* K3FeF6 (Fm-3m, cubic): DFT-PBEsol volume 17 Å³/atom
* LiInO2 (lithium indium oxide) (R-3m, rhombohedral), +0.75% uniaxial strain along [0001]: PBE+D3(BJ) volume 11 Å³/atom